First-principles data

amorphous InGaZnO4 (cooled at 270 K/ps), O atom (bonded to 1 In and 2 Ga; 3.78 Å from the defect) at an O vacancy (charge +2; the missing O was bonded to 1 Ga and 2 Zn; nearest metals Zn at 2.2 Å, Zn at 2.4 Å, Ga at 2.5 Å, Ga at 2.7 Å and Ga at 2.7 Å) by r2SCAN (remark: not checked against measurements; a learned potential made the glass; includes a lasting rearrangement of the glass; without the cell's charged background, about 0.2 eV higher per unit of positive charge; with the core hole its sign may differ) => initial-state ΔBE(O 1s) vs. the O mean in the defect-free film -0.07 eV, O 1s BE shift (initial state only, same atom, defective minus pristine) 0.07 eV